Nb7Ti (I4/mmm) | GGA-PBEsol | crystal density: 8.343 g/cm^3 | ⟨d_NN⟩: 2.809 Å | lattice parameter a: 4.615 Å | c-axis length: 13.05 Å | average Ti-site bond length (8 nearest neighbors): 2.831 Å
Hf5Fe4Au (P4/mmm) | GGA-PBEsol | crystal density: 13.91 g/cm^3 | ⟨d_NN⟩: 2.706 Å | lattice parameter a: 3.082 Å | c-axis length: 16.50 Å | mean first-shell distance ⟨R⟩ for the Hf site: 2.680 Å
SrAu3Ga2 (P6/mmm) | r²SCAN | crystal density: 10.96 g/cm^3 | lattice parameter a: 5.961 Å | c-axis length: 4.027 Å | average Au-site bond length (8 nearest neighbors): 2.815 Å
Hf4Si2CP (P-3m1) | r²SCAN | crystal density: 9.985 g/cm^3 | ⟨d_NN⟩: 2.508 Å | lattice parameter a: 3.440 Å | average P-site bond length (6 nearest neighbors): 2.524 Å
BeCd3Se2Te2 (Pmm2) | r²SCAN | crystal density: 5.503 g/cm^3 | ⟨d_NN⟩: 2.605 Å | lattice parameter a: 4.262 Å | b: 4.305 Å | average Cd-site bond length (4 nearest neighbors): 2.728 Å
monoclinic SnNi5 (C2/m) | r²SCAN | crystal density: 9.602 g/cm^3 | ⟨d_NN⟩: 2.510 Å | lattice parameter a: 4.421 Å | b: 7.752 Å | c-axis length: 4.387 Å | lattice angle β of the conventional cell: 108.5 degrees
tetragonal LiPt5 (P4/mmm) | r²SCAN | crystal density: 18.47 g/cm^3 | ⟨d_NN⟩: 2.711 Å | lattice parameter a: 2.752 Å | c-axis length: 11.66 Å | average Li-site bond length (12 nearest neighbors): 2.697 Å
tetragonal InCs2Br5 (P4/mmm) | HSE06 | crystal density: 3.783 g/cm^3 | ⟨d_NN⟩: 2.982 Å | lattice parameter a: 7.871 Å | c-axis length: 5.528 Å | mean first-shell distance ⟨R⟩ for the Br site: 2.687 Å
tetragonal Sb3Ga2N5 (I-4m2) | r²SCAN | crystal density: 6.261 g/cm^3 | ⟨d_NN⟩: 2.023 Å | lattice parameter a: 3.224 Å | c-axis length: 29.34 Å | average Sb-site bond length (4 nearest neighbors): 2.371 Å
D022 Pt3V | r²SCAN | crystal density: 17.88 g/cm^3 | ⟨d_NN⟩: 2.733 Å | lattice parameter a: 3.865 Å | c-axis length: 7.911 Å | average Pt-site bond length (12 nearest neighbors): 2.754 Å; vs observed: a = 3.86 Å (TiAl3 type (DO22))
Sc4SiSe3 (Cmmm) | r²SCAN | crystal density: 4.499 g/cm^3 | ⟨d_NN⟩: 2.685 Å | lattice parameter a: 7.784 Å | b: 10.96 Å | c-axis length: 3.849 Å | average Si-site bond length (6 nearest neighbors): 2.646 Å
monoclinic PtSnSSe3 (Cm) | HSE06+D3 | crystal density: 6.984 g/cm^3 | ⟨d_NN⟩: 2.477 Å | lattice parameter a: 11.86 Å | b: 3.719 Å | c-axis length: 6.402 Å | lattice angle β of the conventional cell: 101.1 degrees
triclinic FeGe2F6 (P-1) | rev-vdW-DF2 | crystal density: 3.688 g/cm^3 | ⟨d_NN⟩: 1.917 Å | lattice parameter a: 5.098 Å | b: 5.120 Å | c-axis length: 5.905 Å | average Fe-site bond length (4 nearest neighbors): 2.062 Å
orthorhombic Pt3Mg5 (Cmmm) | r²SCAN | crystal density: 8.930 g/cm^3 | ⟨d_NN⟩: 2.735 Å | b: 8.681 Å | c-axis length: 4.312 Å | mean first-shell distance ⟨R⟩ for the Pt site: 2.792 Å
monoclinic In2Ni2Eu (C2/m) | GGA-PBEsol | crystal density: 8.405 g/cm^3 | ⟨d_NN⟩: 2.594 Å | lattice parameter a: 10.12 Å | b: 4.022 Å | c-axis length: 5.002 Å | lattice angle β of the conventional cell: 104.5 degrees
hexagonal GaZnCd4N2 (P-6m2) | r²SCAN | crystal density: 7.462 g/cm^3 | ⟨d_NN⟩: 2.472 Å | lattice parameter a: 3.418 Å | c-axis length: 13.47 Å | average Cd-site bond length (3 nearest neighbors): 2.334 Å
monoclinic Sc3As2Se (C2/c) | r²SCAN | crystal density: 4.901 g/cm^3 | ⟨d_NN⟩: 2.706 Å | lattice parameter a: 6.719 Å | b: 11.61 Å | c-axis length: 6.705 Å | lattice angle β of the conventional cell: 109.5 degrees
Zr3NbGa2C2 (P-3m1), P-3m1 order with 17% unlike pairs | r²SCAN | crystal density: 6.756 g/cm^3 | ⟨d_NN⟩: 2.427 Å | lattice parameter a: 3.280 Å | c-axis length: 27.97 Å
trigonal AlGaNSb (P3m1) | r²SCAN | crystal density: 5.094 g/cm^3 | ⟨d_NN⟩: 2.102 Å | lattice parameter a: 3.136 Å | c-axis length: 8.896 Å | average N-site bond length (4 nearest neighbors): 1.931 Å
cubic AlAgNiTa (F-43m) | r²SCAN | crystal density: 10.37 g/cm^3 | ⟨d_NN⟩: 2.691 Å | lattice parameter a: 6.214 Å | average Ni-site bond length (8 nearest neighbors): 2.691 Å
rhombohedral CuB2GeO6 (R-3) | r²SCAN | crystal density: 4.850 g/cm^3 | ⟨d_NN⟩: 1.503 Å | lattice parameter a: 4.583 Å | c-axis length: 14.33 Å | average Cu-site bond length (6 nearest neighbors): 2.112 Å
tetragonal Mg3AgFe2 (P4/mmm) | GGA-PBEsol | crystal density: 5.188 g/cm^3 | ⟨d_NN⟩: 2.752 Å | lattice parameter a: 2.815 Å | c-axis length: 11.81 Å | mean first-shell distance ⟨R⟩ for the Mg site: 2.849 Å
trigonal Pb3Si5C6Ge2 (P3m1) | r2SCAN+rVV10 | crystal density: 6.374 g/cm^3 | ⟨d_NN⟩: 2.056 Å | lattice parameter a: 3.217 Å | c-axis length: 28.47 Å | mean first-shell distance ⟨R⟩ for the Pb site: 2.265 Å
Co2PtGa3 (P4/mmm) | GGA-PBEsol | crystal density: 11.42 g/cm^3 | ⟨d_NN⟩: 2.521 Å | lattice parameter a: 2.781 Å | c-axis length: 9.821 Å | average Co-site bond length (8 nearest neighbors): 2.482 Å
hexagonal Al3Fe2RhHf3 (P-62m) | r²SCAN | crystal density: 9.733 g/cm^3 | ⟨d_NN⟩: 2.590 Å | lattice parameter a: 7.043 Å | c-axis length: 3.301 Å | average Fe-site bond length (9 nearest neighbors): 2.670 Å
trigonal HgSiSe (P3m1) | GGA-PBEsol (remark: doubtful) | crystal density: 7.968 g/cm^3 | c-axis length: 5.498 Å
AgSbSeS (R3m) | HSE06 | crystal density: 6.262 g/cm^3 | ⟨d_NN⟩: 2.788 Å | lattice parameter a: 4.013 Å | c-axis length: 19.43 Å | average Sb-site bond length (6 nearest neighbors): 2.818 Å
cubic RuMo15 (Pm-3m) | r²SCAN | crystal density: 10.27 g/cm^3 | ⟨d_NN⟩: 2.714 Å | lattice parameter a: 6.291 Å | mean first-shell distance ⟨R⟩ for the Mo site: 2.844 Å
trigonal CaH2O2 (P-3m1) | r2SCAN+rVV10 | crystal density: 2.344 g/cm^3 | ⟨d_NN⟩: 1.242 Å | lattice parameter a: 3.568 Å | c-axis length: 4.761 Å | mean first-shell distance ⟨R⟩ for the O site: 0.964 Å; vs observed: density 2.23 g/cm³ (portlandite), a = 3.59, c = 4.92 Å (CdI2 type)
orthorhombic ordered Hf2Fe2AuRhAl0.5In1.5 (Fmm2) | r²SCAN | crystal density: 11.96 g/cm^3 | ⟨d_NN⟩: 2.717 Å | lattice parameter a: 9.031 Å | b: 9.051 Å | c-axis length: 12.96 Å | average Au-site bond length (14 nearest neighbors): 2.987 Å
tetragonal Cu5MnP (P4/mmm) | GGA-PBEsol | crystal density: 7.574 g/cm^3 | ⟨d_NN⟩: 2.394 Å | lattice parameter a: 3.765 Å | c-axis length: 6.243 Å | mean first-shell distance ⟨R⟩ for the Cu site: 2.493 Å
triclinic ordered Hg0.2Zn0.4Cd0.4S0.2Te0.8 (P1), ordered P1 structure with 50% unlike-atom pairs | HSE06 | crystal density: 5.980 g/cm^3 | ⟨d_NN⟩: 2.594 Å | lattice parameter a: 7.642 Å | b: 7.673 Å | c-axis length: 11.67 Å